crystal	space group	functional	formation energy [eV per atom]
Ni₃MoAl₂B₄	Cm	r2SCAN	-0.2